DFT results

GeSSe, sheet, -1.5% biaxial strain in its plane by PBE → mean distance to the nearest neighbour 2.475 Å, height between the outermost atoms 2.933 Å, shortest distance from Ge to its first shell of neighbours 2.445 Å, longest distance from Ge to its first shell of neighbours 2.533 Å
GaTaO4 (Cmc21), biaxially strained by +2% in the (010) plane by PBE → mean electron effective mass 0.65 m_e